compound	symmetry	case	functional	result
orthorhombic InLaPo$_2$	Amm2, No. 38	(110) face, 9.7 Å film	DFT-PBEsol	electron affinity 3.39 eV
tetragonal Bi$_2$La$_7$SbN$_2$	I4/mmm, No. 139	-	DFT (LDA)	density of states within about 0.4 eV of the Fermi level 0.692 states/eV per atom